DFT results

ωB97X-D3(BJ) run on gas-phase insertion reaction of SiF2 with WO2Cl2 giving WO2(SiClF2)Cl (remark: a species has a lower, rearranged form) finished: S(products) − S(reactants) at 298 K and 1 bar = -153.8 J/(mol K), change in zero-point energy on reaction = 6.7 kJ/mol
HSE06 hybrid DFT run on β-Ga2O3 in C2/m, N on O's site, charge +2, spin 1/2, on the O site with 3 Ga at a mean 1.91 Å, about C1 symmetry, nucleus: Ga with 3 O at 1.81 to 1.84 Å and 1 N at 1.95 Å, 1.95 Å from the atom with the most spin finished: CQ(⁶⁹Ga) = 19.9 MHz, asymmetry parameter η = 0.85, ∫(ρ↑ − ρ↓) dV over the atom's Voronoi cell = 0.000 electrons, PAW-sphere s spin population of the atom = -0.005 electrons, atomic p spin population ρp (PAW sphere) = -0.006 electrons, Nd↑ − Nd↓ in the atom's PAW sphere = 0.007 electrons
transition-state theory on ωB97M-V//r2SCAN+rVV10 run on amorphous Al2O3 surface with an OH density of 7.2 nm⁻², reaction O-[C3H9Si]* + MoO2Cl2 → O-MoO2Cl* + [C3H9Si]Cl at a full inhibitor layer of (diethylamino)trimethylsilane (bound by SiMe3(NEt2) + H* → SiC3H9* + C4H11N; 2.7 per nm²), less one molecule per cell,, 1.11 nm² cell, gas at 10 Pa (remark: not checked against measurements; one patch of a glass that a learned potential made; the slab has a lower form; with estimated vibrations) finished: log10 of the site-normalized net reaction rate in s⁻¹ at 250 °C, with competing channels neglected = -4.3, log10 of the site-normalized net reaction rate in s⁻¹ at 400 °C, with competing channels neglected = -3.7, log10 of the site-normalized net reaction rate in s⁻¹ at 550 °C, with competing channels neglected = -3.3
rev-vdW-DF2 run on loss of one Cl from SiCl3OC(CH3)(CHC(CH3)(O))* to form SiCl2OC(CH3)(CHC(CH3)(O))* and Cl* on mixed Co/Si-terminated CoSi(100) (remark: this method missed its lab check) finished: transition-state energy relative to the gas-phase reactant = -1.50 eV